DFT results

r2SCAN meta-GGA predicts that tetragonal Sn8PdSr2 (P4/mmm) has a mean atomic volume of 26.9 A^3/atom.
r2SCAN meta-GGA gives hexagonal Hg2La (P6/mmm) a bulk modulus B of 57 GPa.
r2SCAN meta-GGA gives monoclinic SnCu2Ba2 (C2/c) a number of electrons in occupied 5p states per Sn atom of 4.0 and a barycentre of the filled part of the Sn 5p band referenced to the Fermi energy of -1.72 eV.
r²SCAN + SOC gives orthorhombic AcBrF2 (Cmcm) a hole-band spin splitting of 0.00 meV, a valence-band spin-splitting strength α_v of 0.00 eV Å, a SOC-induced conduction-band spin splitting of 0.00 meV and a coefficient α of the linear-in-k spin splitting in the conduction band of 0.00 eV Å.
r²SCAN+rVV10 gives monoclinic AgK5Cl6 (C2/m) an electric field gradient V_zz at Ag of -1.25 ×10²¹ V/m² and an EFG asymmetry (Ag) of 0.13.
r2SCAN meta-GGA predicts that monoclinic Ni2La8C (C2/m) has a bulk modulus B of 22 GPa.
r2SCAN meta-GGA predicts that orthorhombic Zn3Zr2Y3 (Immm) has a reflectance at 450 nm of 52 %, a reflectance at 550 nm of 52 %, a reflectance at 633 nm of 52 % and a reflectance at 650 nm of 51 %.
r2SCAN meta-GGA gives orthorhombic WCe3N6 (Cmc21) a splitting of the top two valence bands of 0.05 eV.
HSE06 hybrid DFT gives monoclinic MgCuCl3 (P21/m) a calculated minimum vertical gap between the valence and conduction bands of 3.81 eV and a calculated E_g^SOC of 3.79 eV.
r2SCAN meta-GGA gives rhombohedral Cu2Ca2SrSi2 (R-3m) a mean imaginary part of the interband dielectric function from 800 to 2500 nm of 9.4.
r2SCAN meta-GGA predicts that hexagonal Sn6Nb6Sr (P6/mmm) has an interband ε_2 at 3 eV of 14 and an interband ε_2 at 5 eV of 12.
r2SCAN meta-GGA predicts that hexagonal Ga2Pt3Ca (P6/mmm) has a modulus of the gallium nuclear quadrupole coupling e²Qq/h of 31.6 MHz and a highest Ga NQR frequency of 15.8 MHz.
r2SCAN meta-GGA gives tetragonal Pd2Hf2Mg (P4/mbm) a shear modulus of 43.4 GPa, a modulus of elasticity in tension of 117 GPa, a Poisson's ratio ν of 0.35, a ρ of 10.4 g/cm³, a bulk modulus B of 130 GPa and a universal elastic anisotropy index of 0.46.
r²SCAN+rVV10 gives monoclinic Pb2SrGeTe4 (P2/m) a formation energy per atom of -0.70 eV atom⁻¹.
r2SCAN meta-GGA gives orthorhombic Nb2Ta2TiB6 (Cmmm) a distance between nearest boron atoms of 1.74 Å, a nearest-neighbour Ta–B distance of 2.36 Å, a nearest-neighbour Nb–B distance of 2.39 Å and a nearest-neighbour Ti–B distance of 2.43 Å.
r2SCAN meta-GGA gives tetragonal Sn6Rh4La (I-42m) a nearest-neighbour Rh–Sn distance of 2.58 Å and a nearest-neighbour La–Rh distance of 3.27 Å.
r2SCAN meta-GGA predicts that Ac3PN5 (I4/mcm) has a magnetic moment of 0.11 μB per atom.
r2SCAN meta-GGA gives tetragonal Pt2TaTi (P4/mmm) a μ_0M_s of 0.13 T and a spin polarisation at the Fermi level of 12 %.
r2SCAN meta-GGA gives monoclinic Ca2ZnB2O6 (C2/m) an elastic stiffness C44 of 5.0 GPa, an elastic stiffness C55 of 53.7 GPa, an elastic stiffness C66 of 62.7 GPa, an elastic stiffness C15 of 6.3 GPa, an elastic stiffness C25 of -2.4 GPa and an elastic stiffness C35 of 2.3 GPa.
r2SCAN meta-GGA predicts that Na2OsO5(O2) (P21) has a number of electrons in occupied 5d states per Os atom of 4.6, a mean energy of the filled osmium 5d states measured from the valence band edge of -5.68 eV, a number of electrons in occupied 2p states per O atom of 4.5 and a mean energy of the filled oxygen 2p states measured from the valence band edge of -2.94 eV.
r²SCAN+rVV10 predicts that trigonal PbTlLiCl6 (P-31c) has a nearest-neighbour Li–Cl distance of 2.55 Å, a nearest-neighbour Tl–Cl distance of 2.60 Å and a nearest-neighbour Pb–Cl distance of 2.89 Å.
r2SCAN meta-GGA predicts that orthorhombic Pt2RhMn (Cmmm) has a plasma frequency of 5.34 eV, a root-mean-square Fermi velocity of 4.96 ×10⁵ m/s, a bulk resistivity × electron mean free path of 9.19 ×10⁻¹⁶ Ω m², a smallest principal plasma frequency of 4.10 eV, a largest principal value of ω_p of 6.17 eV and a product of bulk resistivity and mean free path (ρ_0λ) along the optimal axis of 7.65 ×10⁻¹⁶ Ω m².
r2SCAN meta-GGA predicts that hexagonal Mo3BaAs3 (P63/m) has an interband ε_2 at 0.5 eV of 26, an interband ε_2 at 0.75 eV of 10, an interband ε_2 at 1 eV of 8.3, an interband ε_2 at 1.25 eV of 7.3, an interband ε_2 at 1.5 eV of 9.2 and an interband ε_2 at 2 eV of 13.
r2SCAN meta-GGA gives tetragonal Al2GaTi9 (P4/mmm) a magnetic moment of 0.00 μB per atom.